{"formula": "SrMgAl4", "sg": "P-3m1", "case": "Cd substituting for Mg, 1 in 9", "xc": "TM", "remark": "doubtful: it includes the strain energy of another functional's geometry", "substitution energy [eV]": 0.4}
{"formula": "Co₂WSi₃", "sg": "P-4m2", "case": "Nb-for-W substitution, 1 of 4 replaced", "xc": "vdW-DF3-opt1", "substitution energy [eV]": -0.6}
{"formula": "In4Ga4SeTe7", "sg": "Pm", "case": "Ge substituting for Ga (site 2 of 4), 1 in 8", "xc": "LDA", "remark": "doubtful: it includes the strain energy of another functional's geometry", "substitution energy [eV]": 1.2}
{"formula": "Mg₂Hg₄Se₃Te₃", "sg": "P1", "case": "Al-for-Hg substitution (site 3 of 4), 1 of 12 replaced", "xc": "LDA", "remark": "doubtful: it includes the strain energy of another functional's geometry", "substitution energy [eV]": -0.7}
{"formula": "TaMo₂CrN₂", "sg": "P4mm", "case": "O-for-N substitution (next to 4 Cr, 1 Mo and 1 Ta), 1 of 8 replaced", "xc": "r²SCAN", "substitution energy [eV]": -1.7}
{"formula": "CaCu2O3", "sg": "Pmmn", "case": "Pb substituting for Cu, 1 in 16", "xc": "SevenNet-l3i5 (machine-learned potential)", "substitution energy [eV]": 0.0}
{"formula": "Ba₂BiNbO₆", "sg": "I4/m", "case": "Ti-for-Nb substitution, 1 of 4 replaced", "xc": "AM05", "remark": "doubtful: it includes the strain energy of another functional's geometry", "substitution energy [eV]": 0.7}
{"formula": "CaPb4S5", "sg": "I4/m", "case": "Ga substituting for Pb, 1 in 12", "xc": "LDA", "substitution energy [eV]": 0.8}
{"formula": "In₂Ga₂PSb₃", "sg": "Amm2", "case": "Si-for-Ga substitution (next to 4 Sb), 1 of 8 replaced", "xc": "HSE06", "substitution energy [eV]": 1.1}
{"formula": "ZrPdAs", "sg": "P6₃/mmc", "case": "Zn-for-Pd substitution, 1 of 12 replaced", "xc": "r²SCAN", "substitution energy [eV]": 1.4}
{"formula": "In₂Ga₄AsSb₅", "sg": "P3m1", "case": "Bi-for-Sb substitution (site 3 of 5), 1 of 15 replaced", "xc": "PET-OMat-S (machine-learned potential)", "substitution energy [eV]": 0.4}
{"formula": "YSc₅N₆", "sg": "P4/mmm", "case": "Hf-for-Sc substitution (site 2 of 3), 1 of 20 replaced", "xc": "r2SCAN+rVV10", "remark": "doubtful", "substitution energy [eV]": -0.6}
{"formula": "Mg₃Cd₃S₂Te₄", "sg": "P1", "case": "Sb-for-Te substitution (site 3 of 4), 1 of 12 replaced", "xc": "PBEsol", "remark": "doubtful", "substitution energy [eV]": 1.8}
{"formula": "BaIn₂Sb", "sg": "P4mm", "case": "Ge-for-In substitution, 1 of 16 replaced", "xc": "PBEsol", "substitution energy [eV]": 0.6}
{"formula": "KCuF3", "sg": "Pm-3m", "case": "Fe substituting for Cu, 1 in 7", "xc": "HSE06", "remark": "doubtful: the cells may differ in a second way, such as a distortion that only some of them made, so their differences needn't come from the stated change", "substitution energy [eV]": -10.5}
{"formula": "NiAs-type PtSn", "case": "Si-for-Sn substitution, 1 of 24 replaced", "xc": "PBEsol", "substitution energy [eV]": 0.2}
{"formula": "Sc₂TiRh₅B₂", "sg": "P4/mbm", "case": "Se-for-B substitution, 1 of 8 replaced", "xc": "MS-B86bl", "remark": "doubtful: it includes the strain energy of another functional's geometry", "substitution energy [eV]": 1.9}
{"formula": "SrWGaO₅", "sg": "C2/c", "case": "Nb-for-W substitution, 1 of 4 replaced", "xc": "PBEsol", "substitution energy [eV]": -2.5}
{"formula": "beta-zinc molybdate", "case": "P-for-Zn substitution, 1 of 4 replaced", "xc": "PBEsol", "remark": "doubtful: it relaxed to a cell whose proportions differ from the given one's by over 8%", "substitution energy [eV]": 1.7}
{"formula": "BaCuBiTe₃", "sg": "P-1", "case": "Ti-for-Bi substitution, 1 of 6 replaced", "xc": "HSE06", "remark": "doubtful: it includes the strain energy of another functional's geometry", "substitution energy [eV]": -1.7}
{"formula": "Mg3IrZn8", "sg": "P3m1", "case": "Mn substituting for Mg (next to 4 Mg and 12 Zn), 1 in 9", "xc": "MS-B86bl", "remark": "doubtful: it includes the strain energy of another functional's geometry", "substitution energy [eV]": 0.1}
{"formula": "MgLa2NbO6", "sg": "R-3", "case": "Cl substituting for O, 1 in 18", "xc": "r²SCAN", "remark": "doubtful", "substitution energy [eV]": 3.8}
{"formula": "rock-salt cadmium oxide", "case": "vanadium-for-Cd substitution, 1 of 16 replaced", "xc": "r²SCAN", "remark": "doubtful: the run may have ended in a false, metastable or unconverged electronic or spin state", "substitution energy [eV]": -1.9}
{"formula": "GaAl3Sb4", "sg": "P3m1", "case": "Si substituting for Ga, 1 in 4", "xc": "HSE06", "substitution energy [eV]": 1.7}